Formula; Space group; Theory; Bulk modulus [GPa]
orthorhombic Sc4CS3; Cmmm, orthorhombic; PBEsol; 118